Simulation summary

Q: What does r²SCAN give for Ir₃RuCa₂Ba₆O₁₈ [Cm, #8]?
A: The sizes of spin moments (with spin-orbit coupling, Ru) is 1.36 μB.

Task: estimate the r²SCAN result for Pd₂ZrLaSb₂ [P3̄m1, #164].
Answer: sizes of spin moments (with spin-orbit coupling, Zr) 0.26 μB